Simulation summary

1. Fr₂AgBiBr₅Cl [No. 107]: r2SCAN+D3(BJ)-ATM highest zone-centre vibration of the computed cell 214.1 cm⁻¹, energy of mixing from Fr2AgBiCl6 and Fr2AgBiBr6 in the Fm-3m structure 2.408 meV/atom
2. Cd₄MgS₄Se [No. 160], +2.4% (11-20) biaxial strain: r2SCAN+D3(BJ) theoretical smallest direct gap 1.143 eV
3. Y₃LiAl₃Ge₂ [No. 189]: GGA-PBEsol (remark: without LO-TO splitting) top optical phonon 436 cm-1
4. WRhNi₄ [No. 216]: GGA-PBEsol density of states within about 0.2 eV of the Fermi level 1.037 states/eV per atom, shear modulus (Hill average) 135.3 GPa, Young's modulus (Hill average) 350.1 GPa, elastic constant C11 458.1 GPa, elastic constant C12 195.2 GPa, elastic constant C44 137.9 GPa